T-phase (P42/nmc) Hf0.5Zr0.5O2 (101) film with 6 layers of metal ions and vacuum on both sides, indexed on a 3.6 × 3.6 × 5.2 Å cell, Hf and Zr in alternate planes, bare, doped with 2 Y for Hf and 1 O vacancy per 45 Å² cell, dopants in the second cation layer / PBEsol on r²SCAN+rVV10 geometries (remark: not checked against measurements) / solution energy (taking up bixbyite Y2O3 and giving off monoclinic HfO2): -0.694 eV per Y / change on doping in the vacuum-level step (face near the dopants minus far face): -1.02 eV
T-phase (P42/nmc) HfO2 (101) film with 6 layers of metal ions and vacuum on both sides, indexed on a 3.6 × 3.6 × 5.2 Å cell, 1×2 cell, bare, doped with 2 Y for Hf and 1 O vacancy per 89 Å² cell, dopants in the middle layers / PBEsol on r²SCAN+rVV10 geometries (remark: not checked against measurements; the doped film is only metastable) / solution energy (taking up bixbyite Y2O3 and giving off monoclinic HfO2): -0.225 eV per Y / magnitude of the change on doping in the vacuum-level step: 0.18 eV
substrate-free alpha-Al2O3 film (R-3c corundum) with (10-10) orientation and 8 layers of cations, indexed on a 4.8 × 4.8 × 13.0 Å cell, 2×1 cell, bare, doped with 1 Y for Al per 123 Å² cell, dopants in the second cation layer / r²SCAN on r²SCAN+rVV10 geometries (remark: not checked against measurements) / solution energy (taking up bixbyite Y2O3 and giving off corundum): -1.091 eV per Y / change on doping in the vacuum-level step (face near the dopants minus far face): 0.09 eV